Computed values

## alpha-quartz SiO2 (P3221), As on Si's site next to interstitial H, charge -1, spin 1/2, about C1 symmetry, nucleus: H with 1 O at 0.97 Å, part of the defect, 2.55 Å from the atom with the most spin
PBEsol on HSE06 geometries results
remark: this charge is never the stable one
isotropic component of the ¹H hyperfine tensor: -0.15 MHz
¹H dipolar hyperfine coupling T (A∥ = a_iso + 2T): 3.74 MHz
spin density integrated over the atom's Voronoi cell: 0.017 electrons